Computed values

PmSm4N5 (I4) was studied in DFT (r2SCAN), where its hole mass (in the ab plane) equals 0.51 m_e and its hole mass (along c) equals 0.47 m_e. MnCo2Na2O6 (C2/m, No. 12) was studied in r2SCAN+U, where its hole mass (at 18° from [10−1]) equals 3.3 m_e, its hole mass (at 9° from [101]) equals 3.8 m_e and its hole mass (along b) equals 4.5 m_e. Within r2SCAN+U, PaMnCu2O6 (P1, No. 1) is found to have a hole mass (at 18° from [1−11]) of 1.7 m_e, a hole mass (at 16° from b) of 3.5 m_e and a hole mass (at 5° from [10−1]) of 26 m_e. Within r2SCAN+rVV10, C9H11N3O4 (P21, No. 4) is found to have a hole mass (along a) of 3.8 m_e and a hole mass (along b) of 6.3 m_e. Within r2SCAN+rVV10, PrLa3K4S8 (R-3m, No. 166) is found to have a hole mass (in the ab plane) of 1.1 m_e and a hole mass (along c) of 3.7 m_e. Within r2SCAN+U, V4FeNiO12 (C2, No. 5) is found to have a hole mass (at 3° from a) of 12 m_e and a hole mass (along b) of 13 m_e. Within DFT (r2SCAN), ordered Rb0.75K0.25O2 (I-42m, No. 121) is found to have a hole mass (in the ab plane) of 13 m_e and a hole mass (along c) of 46 m_e. Pb3Te2Cl2 (C2/m, No. 12) was studied in r2SCAN+rVV10, where its hole mass (along b) equals 0.18 m_e, its hole mass (at 2° from a) equals 0.54 m_e and its hole mass (at 2° from the normal to the ab plane) equals 5.2 m_e. Within r2SCAN+rVV10, ordered SrI1.5Br0.5 (C2/m, No. 12) is found to have a hole mass (along b) of 1.9 m_e, a hole mass (normal to the bc plane) of 2.0 m_e and a hole mass (along c) of 7.4 m_e. ThAg2Rb2S4 (C2/m, No. 12) was studied in r2SCAN+rVV10, where its hole mass (along b) equals 0.46 m_e and its hole mass (along a) equals 3.1 m_e. Hf2La3O4N3 (Imm2, No. 44) was studied in DFT (r2SCAN), where its hole mass (along a) equals 0.40 m_e, its hole mass (along c) equals 3.4 m_e and its hole mass (along b) equals 4.7 m_e. Within r2SCAN+U+rVV10, MnCuCl6 (C2/m, No. 12) is found to have a hole mass (along [10−1]) of 1.4 m_e, a hole mass (at 2° from [101]) of 5.7 m_e and a hole mass (along b) of 38 m_e.